First-principles data

Formula  Case  Theory  Remark  Result
an O vacancy with added Se near the interface of amorphous SiO2 on amorphous InGaZnO4  0.8 Å into the amorphous InGaZnO4 from interface 1  HISS  one site in one model; includes a wider rearrangement of the stack; the same calculation in HSE06 missed its lab check  ε(+4/+3) − E_VBM, a-InGaZnO4 1.67 eV; ε(+3/+2) − E_VBM, a-InGaZnO4 2.04 eV
interstitial F near the interface of amorphous Al2O3 on amorphous InGaZnO4  6.3 Å into the amorphous InGaZnO4 from interface 2, bonded to 2 In at charge +1, bonded to 2 In + 1 Zn at charge -1  HISS  one site in one model; a metastable level in HSE06; includes a wider rearrangement of the stack; the defect moves or rebonds away from this site; not converged with the cell's size; its depth differs with its charge; the same calculation in HSE06 missed its lab check  ε(0/-1) − E_VBM, a-InGaZnO4 1.26 eV
carbon substituting for oxygen near the interface of amorphous HfO2 on amorphous InGaZnO4  1.0 Å into the a-InGaZnO4 from interface 2  HISS  one site in one model; one charge is only metastable; the glass itself may hold the carrier; includes a wider rearrangement of the stack; the same calculation in HSE06 missed its lab check  ε(+6/+5) − E_VBM, a-InGaZnO4 3.98 eV; ε(+1/0) − E_VBM, a-InGaZnO4 3.66 eV